Computed values

Crystal	Space group	System	Functional	Change in total supercell magnetisation on introducing a vacancy [μB]
alpha-zinc orthovanadate	-	neutral O monovacancy (v$_{\mathrm{O}}$)	r2SCAN	0.00
CdIn$_4$P$_4$Se	R3m, No. 160	neutral Se monovacancy (V$_{\mathrm{Se}}$)	r²SCAN+rVV10	0.00
CaWO4	I41/a	neutral O vacancy	r2SCAN	0.00
ordered InTe$_{0.5}$Se$_{0.5}$	R3m, No. 160	neutral Se monovacancy (V$_{\mathrm{Se}}$)	r2SCAN	0.00
Mn$_6$N$_5$	C2/m, No. 12	neutral N monovacancy (V$_{\mathrm{N}}$)	r2SCAN	1.1
beta-cadmium diphosphide	P4$_3$2$_1$2, No. 96	neutral Cd monovacancy (V$_{\mathrm{Cd}}$)	r2SCAN	1.97
Sc$_2$PdAl$_8$	P4/mmm, No. 123	neutral Sc monovacancy (V$_{\mathrm{Sc}}$)	LDA	0.00
BaAgO$_2$	P4/mmm, No. 123	neutral O monovacancy (V$_{\mathrm{O}}$)	r2SCAN	0.00